thorium nitride iodide (space group P4/nmm); r2SCAN+rVV10; exfoliation energy: 17.5 meV/Å²; exfoliation energy: 49 meV/atom; layer ionisation energy: 6.18 eV